Meep, on r2SCAN with the gap of HSE06 predicts that ThPt2Se4 in I41/a has a wire-grid extinction ratio at 248 nm of 48.1 dB and a wire-grid transmittance at 248 nm of 40 %.
Meep, on r2SCAN predicts that Y3NaSe4 in Cmmm has a wire-grid extinction ratio at 248 nm of 27.5 dB and a wire-grid transmittance at 248 nm of 46 %.
Meep, on r2SCAN with the gap of HSE06 gives Nb2Bi3LaPbO11Te in P21 (gap: HSE06, wavelength: 248, period: 100, width: 30, height: 180) a wire-grid extinction ratio at 248 nm of 57.8 dB and a wire-grid transmittance at 248 nm of 34 %.
Meep, on r2SCAN with the gap of HSE06 predicts that TaKN2 in I-42d (gap: HSE06, wavelength: 248, period: 100, width: 30, height: 150) has a wire-grid extinction ratio at 248 nm of 32.3 dB and a wire-grid transmittance at 248 nm of 44 %.
Meep, on r2SCAN+rVV10 with the gap of HSE06 gives Li8InGa7Te16 in P-4 (remark: a lower bound) a wire-grid extinction ratio at 248 nm of 66.1 dB.
Meep, on r2SCAN+rVV10 with the gap of G0W0 from r2SCAN gives ZrPt2Se4 in I41/a (gap: G0W0, wavelength: 248, period: 100, width: 30, height: 150) a wire-grid extinction ratio at 248 nm of 37.4 dB and a wire-grid transmittance at 248 nm of 44 %.
Meep, on r2SCAN predicts that OsRu2Re3B9 in P3m1 has a wire-grid extinction ratio at 248 nm of 40.7 dB and a wire-grid transmittance at 248 nm of 40 %.
Meep, on r2SCAN with the gap of HSE06 gives InCu3Te2I2 in P-4m2 a wire-grid extinction ratio at 248 nm of 64.1 dB and a wire-grid transmittance at 248 nm of 41 %.
Meep, on r2SCAN predicts that Re3Bi3O11 in Pn-3 (gap: HSE06, wavelength: 248, period: 100, width: 30, height: 150) has a wire-grid extinction ratio at 248 nm of 32.2 dB and a wire-grid transmittance at 248 nm of 45 %.
Meep, on r2SCAN with the gap of HSE06 predicts that Cu2SiTe3 in Cc has a wire-grid extinction ratio at 248 nm of 39.0 dB and a wire-grid transmittance at 248 nm of 43 %.
Meep, on r2SCAN+rVV10 with the gap of G0W0 from r2SCAN gives CsRbMgCd2Te4 in Ima2 (gap: G0W0, wavelength: 248, period: 100, width: 30, height: 150) a wire-grid extinction ratio at 248 nm of 34.0 dB and a wire-grid transmittance at 248 nm of 41 %.
Meep, on r2SCAN with the gap of G0W0 from r2SCAN predicts that α-SnO in P4/nmm (gap: G0W0, wavelength: 248, period: 100, width: 30, height: 150) has a wire-grid extinction ratio at 248 nm of 42.7 dB and a wire-grid transmittance at 248 nm of 43 %.
Meep, on r2SCAN+U with the gap of HSE06 predicts that Ti3Mn5Ge2O20 in P2/m has a wire-grid extinction ratio at 248 nm of 49.7 dB and a wire-grid transmittance at 248 nm of 39 %.
Meep, on r2SCAN with the gap of G0W0 from r2SCAN gives Ti2Bi2O7 in I-42d (gap: G0W0, wavelength: 248, period: 100, width: 30, height: 150) a wire-grid extinction ratio at 248 nm of 42.8 dB and a wire-grid transmittance at 248 nm of 31 %.
Meep, on r2SCAN with the gap of HSE06 predicts that perovskite RhBiO3 has a wire-grid extinction ratio at 248 nm of 28.3 dB and a wire-grid transmittance at 248 nm of 44 %.
an index that was given by hand predicts that AlCdAgTeSe2 in C2221 (gap: HSE06, wavelength: 248, period: 100, width: 30, height: 150) (remark: with an index that was given by hand) has a wire-grid extinction ratio at 248 nm of 52.7 dB, a wire-grid transmittance at 248 nm of 41 %, a film's refractive index n at 248 nm of 2.74 and a film's extinction coefficient k at 248 nm of 1.54.
Meep, on r2SCAN predicts that tetragonal PdO in P42/mmc has a wire-grid extinction ratio at 248 nm of 16.6 dB and a wire-grid transmittance at 248 nm of 56 %.
Meep, on r2SCAN with the gap of HSE06 predicts that AlCdMgNaTe4 in I-4 has a wire-grid extinction ratio at 248 nm of 51.6 dB and a wire-grid transmittance at 248 nm of 40 %.
Meep, on r2SCAN+rVV10 with the gap of HSE06 predicts that PbCa3Te4 in Pm-3m has a wire-grid extinction ratio at 248 nm of 36.5 dB and a wire-grid transmittance at 248 nm of 43 %.
Meep, on r2SCAN with the gap of HSE06 predicts that ZrSe2 in R-3m (gap: HSE06, wavelength: 248, period: 100, width: 30, height: 150) has a wire-grid extinction ratio at 248 nm of 37.5 dB and a wire-grid transmittance at 248 nm of 37 %.
Meep, on r2SCAN+U with the gap of HSE06 gives VTaO5 in Cc a wire-grid extinction ratio at 248 nm of 33.3 dB and a wire-grid transmittance at 248 nm of 43 %.
Meep, on r2SCAN gives Ni6La6P16S in I-43m a wire-grid extinction ratio at 248 nm of 36.6 dB and a wire-grid transmittance at 248 nm of 43 %.
Meep, on r2SCAN+D4 gives Hf4AsN4Br2 in R3m a wire-grid extinction ratio at 248 nm of 44.5 dB and a wire-grid transmittance at 248 nm of 41 %.
Meep, on r2SCAN predicts that ReRuOsB6 in Amm2 has a wire-grid extinction ratio at 248 nm of 40.0 dB and a wire-grid transmittance at 248 nm of 41 %.
Meep, on r2SCAN predicts that 6H-RuBaO3 in P63/mmc has a wire-grid extinction ratio at 248 nm of 16.8 dB and a wire-grid transmittance at 248 nm of 54 %.
Meep, on r2SCAN predicts that B2 AlCo in Pm-3m has a wire-grid extinction ratio at 248 nm of 42.0 dB and a wire-grid transmittance at 248 nm of 35 %.
Meep, on PBEsol with the gap of HSE06 gives Zr4MgN6 in C2/m (gap: HSE06, wavelength: 248, period: 100, width: 30, height: 150) a wire-grid extinction ratio at 248 nm of 60.9 dB and a wire-grid transmittance at 248 nm of 41 %.
Meep, on r2SCAN predicts that HgTe in F-43m has a wire-grid extinction ratio at 248 nm of 25.1 dB and a wire-grid transmittance at 248 nm of 44 %.
Meep, on r2SCAN with the gap of HSE06 gives PbPtO2 in Imma a wire-grid extinction ratio at 248 nm of 39.3 dB and a wire-grid transmittance at 248 nm of 43 %.